{"compound": "rhombohedral In7As4Sb3", "space_group": "R3", "method": "PET-OMat-S (machine-learned potential)", "incompressibility [GPa]": 43}
{"compound": "Rb2OsO4", "space_group": "I-42m", "method": "r2SCAN meta-GGA", "polycrystalline shear modulus in the Voigt-Reuss-Hill approximation [GPa]": 3.20, "Hill-averaged Young's modulus [GPa]": 9.00, "stiffness matrix element C11 [GPa]": 29.86, "stiffness matrix element C12 [GPa]": 13.09, "stiffness matrix element C13 [GPa]": 11.53, "stiffness matrix element C33 [GPa]": 19.08}
{"compound": "orthorhombic HfZr2Rh2NiAl3", "space_group": "Amm2", "method": "DFT (PBEsol)", "ΔEf [eV atom⁻¹]": -0.80}
{"compound": "(001)-oriented tetragonal SnGe2 surface", "space_group": "I4_1/amd", "system": "H-passivated thin film, t = 18.0 Å", "method": "HISS", "remark": "doubtful: this k-mesh is coarse for a metal", "ionisation energy [eV]": 4.78}
{"compound": "tetragonal Ba2CuO2F2", "space_group": "I4/mmm", "system": "neutral missing oxygen atom (v_O), 35-atom host supercell", "method": "DFT (PBEsol)", "N(E) within ~0.4 eV of EF [states/eV per atom]": 0.097}
{"compound": "(100)-oriented orthorhombic Au2Al surface", "space_group": "Pnma", "system": "film thickness 10.2 Å", "method": "SOGGA", "remark": "doubtful", "N(E) within ~0.2 eV of EF [states/eV per atom]": 0.342}
{"compound": "(010)-oriented orthorhombic MgCdHgS3 surface", "space_group": "Imm2", "system": "film thickness 10.3 Å", "method": "DFT (PBEsol)", "specific surface energy [J/m²]": 0.43}
{"compound": "(010)-oriented monoclinic In3PSb2 surface", "space_group": "Cm", "system": "film thickness 20.1 Å", "method": "r2SCAN meta-GGA", "ionisation energy [eV]": 4.74}
{"compound": "(110)-oriented tetragonal IrNiCu2 surface", "space_group": "P4mm", "system": "film thickness 5.5 Å", "method": "SevenNet-l3i5 (machine-learned potential)", "specific surface energy [J/m²]": 1.89}
{"compound": "triclinic TiMo3S6Te2", "space_group": "P1", "system": "neutral missing molybdenum atom (v_Mo) (site 3 of 3), relative to the pure elements, supercell of 24 atoms", "method": "r2SCAN+D3(BJ)", "remark": "doubtful: the cell, or its vacuum, may be too small for this result", "defect formation enthalpy ΔHf [eV]": 6.31}
{"compound": "tetragonal Rb2AgAuH6", "space_group": "I4/mmm", "system": "lead incorporated on the gold sublattice (Pb_Au), 1 out of 4", "method": "r2SCAN meta-GGA", "theoretical energy gap between occupied and unoccupied states [eV]": 0.000}
{"compound": "In4Si", "space_group": "P-1", "method": "HSE06 hybrid DFT", "N(E) within ~0.4 eV of EF [states/eV per atom]": 0.364}
{"compound": "CaMn6As4", "space_group": "P-6m2", "system": "neutral Mn vacancy (11-fold site), 33-atom cell", "method": "DFT (PBEsol)", "remark": "not the ground state", "N(E) within ~0.4 eV of EF [states/eV per atom]": 0.753, "near-EF spin polarization [%]": -23.50, "total spin magnetic moment of the cell [μB]": 34.82, "highest spin moment of any atom [μB]": 2.361}
{"compound": "tetragonal MnPd8", "space_group": "I4/mmm", "method": "r2SCAN meta-GGA", "magnetic moment per atom [μ_B/atom]": 0.74}
{"compound": "orthorhombic W2NbGe2Si4", "space_group": "Fmm2", "method": "r2SCAN meta-GGA", "a-axis length [Å]": 4.629, "unit-cell edge length b [Å]": 8.037, "lattice parameter c [Å]": 13.87, "ρ_calc [g/cm^3]": 9.247, "⟨dNN⟩ [Å]": 2.641, "average distance between Nb and its 10 nearest neighbours [Å]": 2.671}
{"compound": "(101)-oriented tetragonal NiAu surface", "space_group": "P4/nmm", "system": "film thickness 10.4 Å", "method": "HSE06 hybrid DFT", "remark": "doubtful: the cells may be in different spin or electronic states, so their differences needn't come from the stated change", "work function φ [eV]": 4.71}